DFT results

HSE06 on r2SCAN geometries gives an H atom (neighbours Ga at 1.60 Å (which has 3 O), Zn at 1.90 Å (4 O); nearest O at 2.56 and 2.68 Å) at an O vacancy holding one H (charge +1; as H on metal; the missing O was bonded to 2 In, 1 Ga and 1 Zn; nearest metals Ga at 1.8 Å, Zn at 2.0 Å, In at 2.5 Å, In at 3.1 Å and In at 3.7 Å) in amorphous InGaZnO4 of low density (5.24 g/cm³) (remark: such values missed their lab check, which had only other elements; a learned potential made the glass) an electric quadrupole coupling constant C_Q of the ²H nucleus of 0.084 MHz and a η (EFG) of 0.04.